First-principles data

phonons at Γ and the response to a field (r2SCAN) predicts that Mg4TeSe2S (space group #115) has a static permittivity, as AMSET was given it of 6.9 and a polar phonon's effective energy of 43 meV.

phonons at Γ and the response to a field (r2SCAN) gives Mg4ZnSe5 (space group Cmc21) (temperature: 900, bands: hse06, carriers: holes, doping: 19) a static permittivity, as AMSET was given it of 7.2 and a polar phonon's effective energy of 39 meV.